Simulation summary

crystal, space group, case, functional, remark, result
"O2 adsorbed on H-terminated Ge(111), with one H on each top Ge atom", -, "coverage 0.80 per nm², reacted: O2H (with H from the surface, on Ge)", rev-vdW-DF2//r2SCAN+rVV10, not checked against measurements; other products may be lower, "ΔE_ads, reactive, from the gas phase (exothermic < 0) -1.66 eV"
wurtzite AlN, -, "S at the N position adjacent to Sc at the Al position (SN–ScAl), charge +1, atom: S with 3 Al at 2.20 Å and 1 Sc at 2.42 Å, part of the defect", PBEsol ΔSCF on r2SCAN geometries, "such values missed their lab check, which had only other elements", S 2p XPS chemical shift vs. S on the N site (q = +1) -0.12 eV
the reaction Cu(dmap)2* → Cu(CH3N(CH3)CH2C(CH3)O)(dmap)* + H* on Al-terminated θ-CuAl2(001) precovered with 5.5 C2H5 per nm², -, "1.83 nm² cell, dmap: 1-dimethylamino-2-propoxide", rev-vdW-DF2, "this method missed its lab check on clean surfaces' barriers; the surface itself rearranges; the layer rearranges into a higher form than its reference, and a lower one may exist", transition-state energy relative to the gas-phase reactant 1.17 eV
tetragonal (P42/nmc) ZrO2 co-doped with 3.12 at.% Ge and 3.12 at.% Ce (cation basis), -, "unstressed, disorder represented by a single Zr30GeCeO64 quasirandom cell", PBEsol, the same calculation in r2SCAN+rVV10 missed its lab check, "mean static dielectric constant at fixed strain 43.0; minimum principal value of the static relative permittivity tensor at fixed strain 21.7; intermediate principal value of the clamped static dielectric tensor 52.5; ε_max^S (static, largest principal value) 54.8"
gaseous Sr(O2CH), -, name: (formato)strontium, binary-encounter-Bethe (BEB) theory on G0W0 levels//ωB97X-D3(BJ), not checked against measurements, total electron ionization cross section at 50 eV 9.58 Å²; total electron ionization cross section at 70 eV 9.63 Å²; total electron ionization cross section at 100 eV 9.11 Å²; total electron ionization cross section at 200 eV 7.12 Å²; total electron ionization cross section at 500 eV 4.19 Å²; total electron ionization cross section at 1000 eV 2.54 Å²
amorphous phase of In-Ga-Zn-O with 1:4:1 cation stoichiometry, -, "O atom (bonded to 1 Ga and 2 Zn; 3.83 Å from the defect) at interstitial H (charge +1; as a hydroxyl; nearest metals Ga at 2.4 Å, Ga at 2.4 Å, Zn at 2.4 Å, Ga at 2.8 Å and Zn at 3.1 Å)", r²SCAN, "such values missed their lab check; a learned potential made the glass; the sign means little, as η is near 1", oxygen-17 quadrupolar coupling C_Q 3.32 MHz; EFG asymmetry parameter η 0.97
"boron-doped diamond (Fd-3m, 0.781% of C sites substituted, 1.4×10²¹ cm⁻³)", -, "periodically repeated neutral dopants, lattice constants fixed at the undoped r2SCAN values, no SOC", LAK on r2SCAN geometries, the same calculation in HSE06 missed its lab check, calculated band gap change of the undoped host at the same hole concentration in a jellium background 0.014 eV; hole optical mass in the jellium-doped pure host at equal carrier density 0.493 m0; unscreened plasma energy of the pristine host with as many holes and a uniform compensating background charge 1.97 eV
amorphous In-Ga-Zn oxide (In:Ga:Zn = 10:1:1), -, "O atom (bonded to 2 In and 1 Zn; 3.08 Å from the defect) at an O vacancy holding one H (charge +1; as H on metal; the missing O was bonded to 3 In and 1 Ga; nearest metals Ga at 1.8 Å, In at 2.2 Å, In at 2.5 Å, In at 2.8 Å and In at 3.6 Å)", HSE06 on r2SCAN geometries, such values missed their lab check; a learned potential made the glass; the structure isn't a minimum in HSE06, oxygen-17 quadrupolar coupling C_Q 3.76 MHz
O monomer on Ni(100), -, -, transition-state theory on r2SCAN+rVV10 with RPBE's prefactor, this method missed its lab check on barriers, hopping rate per path in the easiest direction at 25 °C 0.075 s⁻¹; hopping rate per path in the easiest direction at 100 °C 43 s⁻¹; hopping rate per path in the easiest direction at 250 °C 61000 s⁻¹; hopping rate per path in the easiest direction at 400 °C 3.3e+06 s⁻¹
wurtzite GaN, P63mc, "Mg on Ga's site next to Zn on Ga's site, charge -1, spin 1/2, about C1 symmetry, nucleus: Ga with 4 N at 1.93 to 1.95 Å, 3.64 Å from the atom with the most spin", HSE06, the isotropic part lacks core polarization, ⁶⁹Ga isotropic hyperfine coupling -21.6 MHz; dipolar hyperfine coupling T(⁶⁹Ga) (A∥ = A_iso + 2T) 0.42 MHz
aqueous Si-O scission with H3PO4 as the etching species (SiF3-OSi(OH)3 cluster for SiO2), -, "extra explicit waters: 2, etchant: 1 M, mechanism: associative", PBE0-D3(BJ)/SMD//B3LYP-D4, this method missed its lab check; a lower path may exist, "effective activation Gibbs energy at 25 °C (maximum rise above the lowest preceding minimum, reactants included) 52.4 kJ/mol; per-bond log10 TST rate (rate in s⁻¹) for 1 M etchant at T = 25 °C 3.6"
amorphous phase of In-Ga-Zn-O with 2:1:2 cation stoichiometry, -, "Ga atom (bonded to 4 O; to 5 O without the defect; 2.07 Å from the defect) at an O vacancy (charge +2; the missing O was bonded to 1 In, 1 Ga and 2 Zn; nearest metals Ga at 2.1 Å, Zn at 2.4 Å, In at 2.6 Å, Zn at 2.8 Å and In at 3.1 Å)", HSE06 on r2SCAN geometries, such values missed their lab check; a learned potential made the glass; includes a lasting rearrangement of the glass, C_Q(⁷¹Ga) 26.6 MHz
the reaction Si2H6* + F* → SiH3SiH2* + HF* on Si/Ti-terminated C54-TiSi2(131) (axes a < b < c), -, -, harmonic transition-state theory on r2SCAN+rVV10//rev-vdW-DF2, the same calculation in rev-vdW-DF2 missed its lab check on barriers, log10 of the forward rate constant in site⁻¹ s⁻¹ at 200 °C and unit coverages -10.3; log10 of the forward rate constant in site⁻¹ s⁻¹ at 300 °C and unit coverages -6.3; log10 of the forward rate constant in site⁻¹ s⁻¹ at 400 °C and unit coverages -3.5
the reaction HCOOH* → COOH* + H* on Ru(10-15) precovered with 1.2 chd per nm², -, "1.69 nm² cell, chd: 1,3-cyclohexadiene", rev-vdW-DF2, this method missed its lab check on clean surfaces' barriers; any barrier to entering the layer is left out; the saddle is mainly another motion than the bond's breaking, transition-state energy relative to the gas-phase reactant -0.96 eV
Rh(hfac)(CO)2* → Rh(CF3C(O)CC(CF3)O)(CO)2* + H* on Rh(211) with 5.6 O atoms nm⁻² preadsorbed, -, "1.78 nm² cell, hfac: hexafluoroacetylacetonate", rev-vdW-DF2, this method missed its lab check on clean surfaces' barriers, forward activation barrier from the adsorbed reactant 1.44 eV; transition-state energy relative to the gas-phase reactant -0.69 eV
clean Pd(111), -, "C atom (bonded to N and 2 C, and to Pd of the surface) of intact adsorbed aniline, surface coverage 0.95 nm⁻²", r2SCAN on r2SCAN+rVV10 geometries, -, "Bader charge on C in the ground state 0.40 e; net Bader charge of the core-ionized carbon atom, core-hole charge included -0.77 e; screening electrons gained by the adsorbate with the core hole (Bader count, which overstates charge transfer) 0.89"
TiO2, I41/amd, "anatase structure, uniaxial tension along [100], all other stress components relaxed", r²SCAN, past the first instability in r2SCAN, "lowest phonon frequency at 5% tensile strain (small-supercell wavevectors, translational modes excluded, negative if imaginary) -3.16 THz; lowest phonon frequency at 10% tensile strain (small-supercell wavevectors, translational modes excluded, negative if imaginary) -7.64 THz; lowest phonon frequency at 17.5% tensile strain (small-supercell wavevectors, translational modes excluded, negative if imaginary) -10.50 THz"
amorphous sp²-BN, -, "reaction B-N + HCl → B-Cl + H-N of one molecule with one B-N bond, product state at one 1.45 Å bond chosen for a low-energy transition state, attacked B bonded to 3 N, leaving N bonded to 3 B at 112° and 115° to that bond", r2SCAN+rVV10, the glass is a bond-switching model; the molecule falls apart with next to no barrier; the attacked bond doesn't fully break, Bader effective charge of the B being attacked 2.20 e; Bader effective charge of the departing N atom -1.94 e; Bader charge of the chlorine from the molecule -0.73 e; Bader charge on the transferred H atom 0.44 e
bare Pt(111), -, "ordered monolayer of the phosphonic acid C7H9O3P (R-PO(OH)2 → RPO3H* + ½ H2, R = benzyl)", optB88-vdW on rev-vdW-DF2 geometries, "this kind of calculation missed its lab check; at one density or more, includes a rearrangement of the surface", "most stable coverage by energy per molecule (among 3.75, 4.28 and 5) 3.75 molecules/nm²"
AlOs, Pm-3m, "free-standing 0.57 nm diameter [110] nanowire, longitudinal transport at 300 K, one 8-atom Al4Os4 unit per period", PBEsol on rescaled r2SCAN geometries, not checked against measurements; partly reconstructed from the ideal cut; very sensitive to the Fermi level, Sharvin conductance 1.09 G₀; conductance per unit cross-section in the ballistic limit 0.332 ×10¹⁵ S/m²; ballistic conductance per area normalized to the bulk value 0.242; fraction of bulk conductivity at the same constant scattering time 0.103
Ga-doped monoclinic ZrO2 (P21/c) with Ga on 12.5% of cation sites and charge-compensating vacancies on 3.12% of O sites, -, "epitaxially strained to the (111) plane of the polar phase at +2% biaxial strain, in its own lowest-energy orientation, single Zr28Ga4O62 SQS", HSE06 on r2SCAN+rVV10 geometries, not checked against measurements; the polar phase is strongly distorted, "HOMO energy relative to the polar Pca2_1 film, anion-aligned -0.05 eV; CBO with respect to the polar Pca21 film, aligned at the anions 0.07 eV"
a-In-Zn-O (cation ratio In:Zn = 1:5), -, "Zn atom (bonded to 4 O; 2.92 Å from the defect) at interstitial H (charge +1; as a hydroxyl; nearest metals Zn at 2.3 Å, Zn at 2.3 Å, Zn at 2.6 Å, Zn at 2.6 Å and Zn at 2.7 Å)", LAK on r2SCAN geometries, such values missed their lab check; a learned potential made the glass, ⁶⁷Zn C_Q 34.6 MHz
Lu-doped monoclinic HfO2 (P21/c) with Lu on 6.25% of cation sites and charge-compensating vacancies on 1.56% of O sites, -, "epitaxially strained to the (111) plane of the polar phase at 0% biaxial strain, in its own lowest-energy orientation, single Hf30Lu2O63 SQS", r²SCAN, not checked against measurements; the monoclinic phase is strongly distorted, ΔE vs. polar Pca21 film 29.0 meV per formula unit
C2H5 on Mo(110) with 2.9 preadsorbed (CH3)3CN per nm², -, in-plane cell area 1.75 nm², r2SCAN+rVV10//rev-vdW-DF2, the same calculation in rev-vdW-DF2 missed its lab check on clean surfaces; the clean surface's cell may differ in width, change in adsorption energy relative to the clean surface (positive = weaker binding) 0.30 eV
"La/Ta co-substituted Pca2₁ Hf0.5Zr0.5O2 (La on 6.25% of cation sites, Ta on 6.25% of cation sites)", -, "epitaxially strained to the (001) plane of the polar phase at -2% biaxial strain, in its own lowest-energy orientation, single Hf14Zr14La2Ta2O64 SQS", LDA, not checked against measurements, shortest lattice parameter of the pseudocubic cell 4.934 Å; bpc (apc ≤ bpc ≤ cpc) 5.112 Å; longest pseudocubic lattice parameter 5.240 Å
Ta(NtBu)(NEt2)3 adsorbed on a free monolayer of WSe2, -, "coverage 0.66 per nm², intact", rev-vdW-DF2//r2SCAN+rVV10, not checked against measurements, "adsorption energy, defined as E(adsorbate/surface) − E(surface) − E(free adsorbate) -0.92 eV"
rutile TiO2 supercell (8 formula units) containing 1 oxygen vacancy and 2 Y substituting for Ti, -, "(101) film strained to lattice-match IrO2, minimum-energy configuration among those sampled, P1 space group", PBEsol, not checked against measurements; the rutile cell is partly reconstructed; the film keeps a shear from its dopants' order, in-plane misfit strain from the basal lattice constant (tensile positive) -5.80 %; film in-plane strain set through cell parameter c (positive in tension) 1.10 %
"free-standing ZrO2 slab (parent phase: monoclinic P21/c, orientation: (-111), cation layers: 6)", -, "bare, 1 Sn substituting Zr per 44 Å² of cell area, dopants in the first cation layer at the surface", PBEsol on r2SCAN+rVV10 geometries, not checked against measurements, solution energy (taking up rutile SnO2 and giving off monoclinic ZrO2) 0.144 eV per Sn; doping-induced change in the vacuum level difference (dopant-side surface minus opposite surface) 0.05 eV
α-Al2O3, R-3c, "Ga on Al's site next to Y on Al's site, charge -1, spin 1/2, about C1 symmetry, nucleus: Y with 6 O at 2.03 to 2.34 Å, part of the defect, 2.75 Å from the atom with the most spin", DD-PBE0 on HSE06 geometries, this charge is never the stable one, Voronoi atomic spin population ρ 0.071 electrons
clean Re(0001), -, "ordered monolayer of the amine C10H6F17N (R-NH2 → RNH2*, R = 1H,1H,2H,2H-perfluorodecyl), coverage 2.54 molecules nm⁻², 1 per surface cell", BEEF-vdW on rev-vdW-DF2 geometries, this kind of calculation missed its lab check; such changes were mostly too negative, ΔΦ -1.23 eV
Σ9 (221) symmetric tilt grain boundary about the [1-10] axis in CsCl-type RuAl with Co in place of Ru, -, solute concentration per unit boundary area: 3.75 nm⁻², LDA, the functionals differ on the solute's moment, magnetic moment of the Co solute 0.72 Bohr magnetons
alpha-cristobalite SiO2 (101) surface carrying 4.9 × 10¹⁴ single silanols/cm², -, "band of the symmetric Mo-Cl stretch of Cl bonded to Mo (one mode per cell) at the reacting site before the step O-MoCl4* + H2S → O-MoCl3(SH)* + HCl (earlier: MoCl5 binds at O-H and loses Cl as HCl), in-plane cell area of 1.6 nm²", rev-vdW-DF2, not checked against measurements, infrared band strength per cell for out-of-plane polarisation 15 km/mol